DFT results

r²SCAN+U run on CsNp2O7Sr (C2/m) finished: energy of formation = -3.02 eV per atom
r²SCAN run on Ag2Cl8Cu3 (P-1) finished: energy of formation = -0.69 eV per atom
r²SCAN+rVV10 run on Br6Rb3Sn (R-3) finished: energy of formation = -1.51 eV per atom
r²SCAN run on Ba2CuGa7 (P4mm) finished: energy of formation = -0.45 eV per atom